Computed values

1. Y2BiS2 in I4/mmm: DFT-PBEsol (remark: without LO-TO splitting) highest zone-center phonon 341 cm⁻¹
2. Hf2V in C2/m: DFT-PBEsol (remark: without LO-TO splitting) highest zone-center phonon 247 cm⁻¹